Calculated properties

NaBiS$_2$ (R3m), R3m site ordering, fraction of unlike pairs = 55% / mBEEF (remark: doubtful: it includes the strain energy of another functional's geometry) / E − E(R3m order, 40% unlike pairs) 17.25 meV/atom
ordered Ba$_{0.5}$Sr$_{0.5}$LaNO (R3m), R3m site ordering, fraction of unlike pairs = 20% / BEEF-vdW (remark: doubtful: it includes the strain energy of another functional's geometry) / E − E(R3m order, 40% unlike pairs) 0.489 meV/atom